{"compound": "h-BN", "space_group": "P63/mmc", "system": "N on B's site, net spin 0 μB at charge +2 and 1 μB at charge +1", "method": "DD-r²SCAN + one-dimensional multiphonon theory with HSE06 coupling", "remark": "the repulsion is overstated; such values missed their lab check badly, and real capture can be far faster", "direct nonradiative multiphonon hole capture cross section at T = 300 K, initial charge state +1 [cm²]": 1.4e-21}